Simulation summary

Compound; Space group; System; Functional; Result
trigonal Ta₅Mo₄; P3̄m1; -; r2SCAN; DOS at EF 0.78 per eV per atom
cubic Zr₃Pd₃Sb₄; I4̄3d; 121Sb Mössbauer spectroscopy; r2SCAN; "Sb Mössbauer isomer shift with respect to InSb 1.19 mm/s; antimony nuclear quadrupole coupling e²Qq 5.08 mm/s; EFG Vzz (Sb) -11.6 ×10²¹ V/m²; asymmetry parameter of the electric field gradient at Sb 0.00"
rhombohedral YMg₃Cu₈; R3m; -; r2SCAN; "Y 4d PDOS at EF (states/eV/Y atom) 1.49; Cu 3d PDOS at EF (states/eV/Cu atom) 0.13"
triclinic C₁₈H₁₈GeSn; P1̄; -; r²SCAN+rVV10; "EFG Vzz (Sn) 4.48 ×10²¹ V/m²; asymmetry parameter of the electric field gradient at Sn 0.08; EFG Vzz (Ge) 2.42 ×10²¹ V/m²; asymmetry parameter of the electric field gradient at Ge 0.98; magnitude of the Ge quadrupole coupling constant 11.5 MHz; maximum germanium nuclear quadrupole resonance (NQR) frequency 1.76 MHz"